Simulation summary

When NbTeSCl2 (Cm) is calculated with r²SCAN+rVV10, the ΔE$_f$ is -1.1 eV/atom.
When LaPtZn2 (Cmcm) (no spin) is calculated with DFT-r2SCAN, the ΔE$_f$ is -0.8 eV/atom.